r2SCAN+rVV10 gives C16H24Mn3N22O10 [P-1] an a-axis hole effective mass of 17 m₀.